According to r2SCAN+rVV10, a shorted capacitor of polar (Pca21) Hf0.5Zr0.5O2 (001) between Mo(110) electrodes (8 cation planes thick, ordered alloy, bcc Mo strained to fit the film, abrupt single-domain model, polarization counted from cubic fluorite, with 1/2 O removed and 1/2 F added for each outermost cation at its top interface, polarized toward the top interface) (remark: not checked against measurements) has a top-interface n-type SBH change from its stoichiometric value of 0.15 eV.